Task: estimate the DFT-r2SCAN result for W2MoO9 (P-3m1).
Answer: formation energy -2.15 eV/atom

Task: estimate the DFT (LDA) result for ordered Ba0.5Sr0.5ZrO3 (Cmmm) (remark: doubtful: it includes the strain energy of another functional's geometry).
Answer: formation energy -3.65 eV/atom

Q: What does DFT (LDA) give for WSnTe4 (P-6m2) (remark: doubtful: it includes the strain energy of another functional's geometry)?
A: The formation energy is 0.03 eV/atom.

Q: What does DFT-PBE give for Pr5Fe2In4 (Pbam)?
A: The formation energy is -0.26 eV/atom.

Q: What does DFT-r2SCAN give for GaB2N2P (P3m1)?
A: The formation energy is -0.47 eV/atom.

Task: estimate the DFT-PBE result for Pb2ZrRuO6 (C2/m).
Answer: formation energy -1.74 eV/atom

Task: estimate the DFT-PBEsol result for Sr2GaSbO6 (P4/mbm).
Answer: formation energy -2.33 eV/atom

Task: estimate the r²SCAN+rVV10 result for TiNbSiGe (Pmm2) (remark: doubtful: it includes the strain energy of another functional's geometry).
Answer: formation energy -0.44 eV/atom

Q: What does DFT-PBE give for Pd3Au3Sb2 (R-3m)?
A: The formation energy is -0.19 eV/atom.

Task: estimate the r²SCAN+D3(BJ) result for GaTaTe4 (P2/m) (remark: doubtful: it includes the strain energy of another functional's geometry).
Answer: formation energy -0.24 eV/atom

Q: What does PET-MAD-S 1.6 (machine-learned potential) give for SnPF (P3m1) (remark: doubtful: it includes the strain energy of another functional's geometry)?
A: The formation energy is -0.71 eV/atom.

Q: What does vdW-DF2 give for nickel monosilicide (Fm-3m)?
A: The formation energy is 0.18 eV/atom.
In experiments on NiSi (Pnma), the formation enthalpy is -20.6 kcal/mol (298 K).